GGA-PBEsol gives half-Heusler DyPdBi (remark: not the ground state) an average DOS within approximately ±0.2 eV of the Fermi level of 2.867 states/eV per atom, an average v_F of 0.530 10⁵ m/s, an electron spin polarization in an energy window around E_F of -93.50 % and a largest single-site spin moment (m_max) of 4.748 μ_B.
r²SCAN predicts that In₂CO (No. 166) has an average DOS within approximately ±0.2 eV of the Fermi level of 0.096 states/eV per atom.
r2SCAN+rVV10 predicts that CoNi₂Ga₃ (No. 123) has an average DOS within approximately ±0.2 eV of the Fermi level of 0.475 states/eV per atom.
r²SCAN gives V2Pb (I4/mmm) an average DOS within approximately ±0.2 eV of the Fermi level of 0.651 states/eV per atom and an average v_F of 3.000 10⁵ m/s.
GAM gives Hf₂GaN (No. 194) ([1-100] axis strained uniaxially by +1.5%) (remark: doubtful) an average DOS within approximately ±0.2 eV of the Fermi level of 0.327 states/eV per atom.
vdW-DF3-opt2 predicts that PtPbBiO₆ (No. 149) (biaxial ε_∥ = +2.4%, (0001) plane) has an average DOS within approximately ±0.2 eV of the Fermi level of 0.390 states/eV per atom, a total energy per atom referenced to zero strain of 9.548 meV atom⁻¹ and a mean in-plane stress (negative in compression) of 4.585 GPa.
GGA-PBEsol gives Ni₃Sn₄ (No. 12) (shear strain of +3.6% between the [010] and [100] directions) an average DOS within approximately ±0.2 eV of the Fermi level of 0.411 states/eV per atom, a total energy per atom referenced to zero strain of 3.772 meV atom⁻¹ and a shear stress component of 1.908 GPa.
SG4 gives SrHg₃Ga (No. 107) ([100] axis strained uniaxially by +1.5%) an average DOS within approximately ±0.2 eV of the Fermi level of 0.422 states/eV per atom, a total energy per atom referenced to zero strain of 0.724 meV atom⁻¹ and a σ_uniaxial (tensile > 0) of 0.719 GPa.
HSE gives NbZn6Sn (P4/mmm) (on the lattice of NbPd6Sn) an average DOS within approximately ±0.2 eV of the Fermi level of 0.302 states/eV per atom.
HISS predicts that Sn₃Si₄C₃ (No. 160) has an average DOS within approximately ±0.2 eV of the Fermi level of 0.102 states/eV per atom.
optB88-vdW gives NiAlGe (No. 216) an average DOS within approximately ±0.2 eV of the Fermi level of 0.354 states/eV per atom and an average v_F of 8.742 10⁵ m/s.
DFT-LDA predicts that MgPtPd₂ (No. 123) (biaxial ε_∥ = -1%, (001) plane) has an average DOS within approximately ±0.2 eV of the Fermi level of 0.969 states/eV per atom, an average v_F of 3.893 10⁵ m/s, a total energy per atom referenced to zero strain of 1.384 meV atom⁻¹ and a mean in-plane stress (negative in compression) of -1.672 GPa.